DFT results

r2SCAN+U gives SrY$_{2}$NiO$_{5}$ (space group Pna2$_{1}$, No. 33) a net magnetic moment μ of 0.00 μB/atom. HSE06 gives CuAs$_{2}$ (space group P2$_{1}$/c, No. 14) an average volume per atom of 19.6 Å³ per atom. r2SCAN gives Zr6MnTe2 (space group P-62m) a rigidity modulus of 53 GPa and a tensile modulus of 136 GPa. r2SCAN+U predicts that CuFeRu$_{2}$O$_{6}$ (space group R3, No. 146) has an average volume per atom of 10.4 Å³ per atom. r2SCAN predicts that Ba$_{2}$PdO$_{3}$ (space group Immm, No. 71) has a ρ$_{calc}$ of 6.78 g/cm3, a decomposition energy (negative if stable) of -59 meV atom⁻¹ and a cohesive energy of 4.97 eV atom⁻¹. r2SCAN predicts that CoIr$_{2}$S$_{4}$ (space group Fd-3m, No. 227) has a net magnetic moment μ of 0.00 μB/atom. r2SCAN predicts that TiNiSi-type MnCoSi has a calculated energy gap of 0.00 eV. r2SCAN+rVV10 predicts that SrLuCuTe3 (space group Cmcm) has a ρ$_{calc}$ of 6.87 g/cm3, a decomposition energy (negative if stable) of -11 meV atom⁻¹ and a cohesive energy of 4.39 eV atom⁻¹.